Simulation summary

Q: What does DFT-PBEsol give for neutral V_In (site 2 of 5) in In5N2P3 in Cm, monoclinic (relative to the pure elements, supercell of 30 atoms)?
A: The formation energy E_f is 2.25 eV.